{"compound": "tetragonal BCa3N3", "space_group": "P4/mmm, No. 123", "system": "-3.6% biaxial strain in (001), no Poisson relaxation", "method": "PBEsol", "lowest optical phonon at the zone centre (negative if imaginary) [cm⁻¹]": 101.7}